Calculated properties

[r2SCAN+D3(BJ)-ATM+SOC] Mo2WB6 (R-3m, no. 166) (remark: doubtful: the cell and its end members may not have kept one structure): mixing energy relative to MoB2 and WB2 in the P6/mmm structure = -17.17 meV/atom
[HSE06 hybrid DFT] MoW2B6 (R-3m, no. 166) (remark: doubtful: the cell and its end members may not have kept one structure): mixing energy relative to MoB2 and WB2 in the P6/mmm structure = -8.427 meV/atom